## Sr₄Ni₃AuIn₄ [Pm, No. 6]
DFT (r2SCAN) results
ρ_calc: 6.787 g/cc
mean distance to the closest neighbouring atom: 2.874 Å
a: 7.549 Å
b lattice parameter: 4.537 Å
c: 8.450 Å
lattice parameter β (conventional cell): 91.11 degrees

## Mn₂Ag₂AsS₆ [C2/m, No. 12], spins antiparallel between neighbouring (001) planes
DFT-PBEsol results
ρ_calc: 4.692 g/cc
mean distance to the closest neighbouring atom: 2.290 Å